{"formula": "In2Mn3Sb3O14", "sg": "No. 12", "xc": "r2SCAN+U shifted to the HSE06 gap", "calculated offset of the absorption onset above the band gap [eV]": 0.78, "direct absorption edge (α = 10 μm⁻¹) [eV]": 4.66, "direct-transition absorption coefficient α(589 nm) [per μm]": 0.00, "ideal solar cell efficiency for a 0.5 μm thick absorber with direct absorption only [%]": 3.1}
{"formula": "Co2MnTi3P6O24", "sg": "No. 1", "xc": "r2SCAN+U shifted to the HSE06 gap", "calculated offset of the absorption onset above the band gap [eV]": 0.16, "direct absorption edge (α = 10 μm⁻¹) [eV]": 2.84, "direct-transition absorption coefficient α(589 nm) [per μm]": 0.00, "ideal solar cell efficiency for a 0.5 μm thick absorber with direct absorption only [%]": 8.7}
{"formula": "BiCdCa2Sb", "sg": "No. 36", "xc": "r2SCAN+rVV10 shifted to the HSE06 gap", "calculated offset of the absorption onset above the band gap [eV]": 0.36, "direct absorption edge (α = 10 μm⁻¹) [eV]": 1.95, "direct-transition absorption coefficient α(589 nm) [per μm]": 14, "ideal solar cell efficiency for a 0.5 μm thick absorber with direct absorption only [%]": 14.0}
{"formula": "BiBaNa2H", "sg": "No. 123", "xc": "r2SCAN+rVV10 shifted to the HSE06 gap", "calculated offset of the absorption onset above the band gap [eV]": 0.95, "direct absorption edge (α = 10 μm⁻¹) [eV]": 1.53, "direct-transition absorption coefficient α(589 nm) [per μm]": 17, "ideal solar cell efficiency for a 0.5 μm thick absorber with direct absorption only [%]": 1.0}
{"formula": "PtSe2O5", "sg": "No. 15", "xc": "r2SCAN+rVV10 shifted to the HSE06 gap", "calculated offset of the absorption onset above the band gap [eV]": 0.67, "direct absorption edge (α = 10 μm⁻¹) [eV]": 4.17, "direct-transition absorption coefficient α(589 nm) [per μm]": 0.00, "ideal solar cell efficiency for a 0.5 μm thick absorber with direct absorption only [%]": 3.6}
{"formula": "HgTlF6", "sg": "No. 2", "xc": "r2SCAN+rVV10 shifted to the HSE06 gap", "calculated offset of the absorption onset above the band gap [eV]": 0.06, "direct absorption edge (α = 10 μm⁻¹) [eV]": 2.05, "direct-transition absorption coefficient α(589 nm) [per μm]": 17, "ideal solar cell efficiency for a 0.5 μm thick absorber with direct absorption only [%]": 19.6}
{"formula": "CrCuF6", "sg": "No. 148", "xc": "r2SCAN+U shifted to the HSE06 gap", "calculated offset of the absorption onset above the band gap [eV]": 0.02, "direct absorption edge (α = 10 μm⁻¹) [eV]": 1.78, "direct-transition absorption coefficient α(589 nm) [per μm]": 71, "ideal solar cell efficiency for a 0.5 μm thick absorber with direct absorption only [%]": 24.8}
{"formula": "Al2YbAs2O7", "sg": "No. 155", "xc": "r2SCAN shifted to the HSE06 gap", "calculated offset of the absorption onset above the band gap [eV]": 0.01, "direct absorption edge (α = 10 μm⁻¹) [eV]": 2.33, "direct-transition absorption coefficient α(589 nm) [per μm]": 0.00, "ideal solar cell efficiency for a 0.5 μm thick absorber with direct absorption only [%]": 16.7}
{"formula": "AuK2Rb3Sb2", "sg": "No. 166", "xc": "r2SCAN+rVV10 shifted to the HSE06 gap", "calculated offset of the absorption onset above the band gap [eV]": 0.48, "direct absorption edge (α = 10 μm⁻¹) [eV]": 2.30, "direct-transition absorption coefficient α(589 nm) [per μm]": 1.5, "ideal solar cell efficiency for a 0.5 μm thick absorber with direct absorption only [%]": 16.4}
{"formula": "MoKH2Cl8", "sg": "No. 2", "xc": "r2SCAN+U+rVV10 shifted to the HSE06 gap", "calculated offset of the absorption onset above the band gap [eV]": 0.52, "direct absorption edge (α = 10 μm⁻¹) [eV]": 2.32, "direct-transition absorption coefficient α(589 nm) [per μm]": 1.4, "ideal solar cell efficiency for a 0.5 μm thick absorber with direct absorption only [%]": 19.1}
{"formula": "PuMgCaO6", "sg": "No. 163", "xc": "r2SCAN shifted to the HSE06 gap + SOC", "calculated offset of the absorption onset above the band gap [eV]": 0.00, "direct absorption edge (α = 10 μm⁻¹) [eV]": 2.14, "direct-transition absorption coefficient α(589 nm) [per μm]": 6.5, "ideal solar cell efficiency for a 0.5 μm thick absorber with direct absorption only [%]": 22.1}
{"formula": "EuBr2·6H2O", "sg": "No. 150", "xc": "r2SCAN+rVV10 shifted to the HSE06 gap", "calculated offset of the absorption onset above the band gap [eV]": 1.91, "direct absorption edge (α = 10 μm⁻¹) [eV]": 7.83, "direct-transition absorption coefficient α(589 nm) [per μm]": 0.00, "ideal solar cell efficiency for a 0.5 μm thick absorber with direct absorption only [%]": 5.3}